With PBEsol, we obtain for cubic KNaBaSn in F-43m (remark: doubtful) a conduction-band effective mass of 0.28 m0.
With LDA, we obtain for BaAg3Si in R3m an average DOS within approximately ±0.2 eV of the Fermi level of 0.355 states/eV per atom.
In the lab, unstrained AlAs (cubic, F-43m) shows an electron mobility of 180 cm²/(V s) (300 K). In the lab, unstrained AlAs (zincblende, F-43m) shows a hole mobility of 0.02 m²/(V s) (298 K). Calculations on zinc-blende AlAs in F-43m (+1% biaxial strain in the (111) plane) with PBEsol on HSE06 bands + SOC yield a mean mobility of electrons over crystal directions at 300 K of 434.8 cm2/V·s, an electron mobility (strain-plane average, 300 K) of 456.6 cm2/V·s, an electron mobility μe normal to the strain plane at 300 K of 391.3 cm2/V·s, a p-type carrier mobility at 300 K (orientational average) of 285.3 cm2/V·s, a mean μp within the strained plane at T = 300 K of 142.8 cm2/V·s and a hole mobility μh normal to the plane of strain at 300 K of 570.2 cm2/V·s.
Calculations on YHfCu4 in P4/mmm with HSE06 yield an average DOS within approximately ±0.2 eV of the Fermi level of 0.329 states/eV per atom.
Calculations on BaLu2ZnSe5 in I4/mcm with r2SCAN yield an orientationally averaged effective hole mass (harmonic average) of 0.573 m0.
Calculations on MgGeAs2 in I-42d with PET-OMAD-S (machine-learned potential) (remark: without LO-TO splitting) yield a highest optical phonon frequency at Γ of 286 cm⁻¹.
With PBEsol, we obtain for cubic TiCuAl6 in Fm-3m an average DOS within approximately ±0.2 eV of the Fermi level of 0.396 states/eV per atom, a shear modulus (VRH average) of 60.60 GPa, a Young's modulus (Voigt–Reuss–Hill average) of 153.0 GPa, a C11 of 166.2 GPa, a C12 of 78.09 GPa and a C44 of 75.00 GPa.
Calculations on monoclinic GaAlB2N4 in Cm ((100) in-plane biaxial strain of -2.4%) with TM (remark: doubtful: the cell isn't fully relaxed) yield a strain energy per atom of 19.18 meV/atom and an average of the two in-plane principal stresses (tension taken as positive) of -15.95 GPa.